Calculated properties

| Compound | Space group | System | Functional | Remark | Binding energy Eb between the vacancy and the C interstitial (zero-point vibrations omitted, positive if binding is favourable) [eV] | Vacancy trap binding energy for the carbon interstitial (attraction positive, r2SCAN ZPVE included) [eV] |
|---|---|---|---|---|---|---|
| N3Ta4 | I4/mmm | C bound to the N vacancy, most stable of the nonequivalent N vacancy sites, C neighboring 6 Ta | r2SCAN+rVV10 on rescaled r2SCAN geometries | not checked against measurements | 0.63 | 0.61 |
| tantalum nitride | P-62m | C bound to the Ta vacancy, ground-state Ta site, CN of C = 1 N, host N off-lattice | RPBE on rescaled r2SCAN geometries | not checked against measurements; the lowest interstitial has a host atom off its site, which may take a high barrier to reach; in the undisturbed crystal it would dissolve less, bind to vacancies much more strongly and perhaps move faster; includes the vacancy's move to another kind of site; a site further from the vacancy may bind it more | -0.85 | -0.84 |